Formula	Symmetry	System	Theory	Result	lab value
NiCu₁₂Ga₃ intermetallic	P4/mmm, tetragonal	-	r2SCAN	total magnetic moment per atom 0.00 μB per atom	-
Tl(OH)F2·H2O	Cm	-	r2SCAN+rVV10	enthalpy of formation -1.39 eV/atom	-
hafnium aluminum germanide (HfAl₂Ge)	I4/mmm, tetragonal	-	r2SCAN	elastic shear modulus 73 GPa; tensile modulus 182 GPa	-
LiGaSi₂O₆ clinopyroxene	C2/c, monoclinic	-	r2SCAN	bulk modulus 130 GPa	-
3R-AgScO₂	-	-	r2SCAN	average volume per atom 13.8 Å3/atom	-
Fe₆BAs₂	P6̄2m, hexagonal	-	r2SCAN	elastic shear modulus 50 GPa; tensile modulus 135 GPa	-
BiAsO4	P21/m	-	DD-RSH-CAM with spin-orbit coupling	calculated difference between the lowest direct and fundamental band gaps (E_dir − Eg) in DD-RSH-CAM 0.09 eV	-
Hg₂CdSeS₂ (132) surface	Imm2, orthorhombic	-	r2SCAN	surface energy σ 0.29 J/m²	-
Pt2NiAl	P4/mmm	(111) surface	RPBE	E_ads(O) from RPBE 0.34 eV; ΔE_ads(CO) at the RPBE level -1.46 eV; RPBE-calculated ΔE_ads(O) − ΔE_ads(CO) 1.80 eV	-
sodium silver aluminum fluoride (NaAg₂Al₃F₁₂)	Cmcm, orthorhombic	-	HSE06	calculated VBM–CBM gap 4.80 eV	-
lithium tantalum boride (LiTa₄B₅)	Cmcm, orthorhombic	(010) face	r2SCAN	work function 4.00 eV	-
scandium tungsten oxide (Sc₂W₃O₁₂)	Pbcn, orthorhombic	-	HSE06	calculated Eg (direct) 5.85 eV; mass density 4.37 g/cm3; energy relative to the most stable decomposition products -56 meV atom⁻¹	density = 4.49 g/cm³
scandium zirconium carbide (ScZrC)	R3̄m, rhombohedral	-	r2SCAN	bulk modulus 110 GPa	-
B₁₁C₃N₁₀	P6̄m2, hexagonal	-	r2SCAN	elastic shear modulus 89 GPa; tensile modulus 216 GPa	-
Zr6Zn7Al13	Cmmm	-	r2SCAN	total magnetic moment per atom 0.00 μB per atom	-
CsHf₄Ta₂Te₂Se₂	P4̄m2, tetragonal	-	r2SCAN+rVV10	total magnetic moment per atom 0.00 μB per atom	-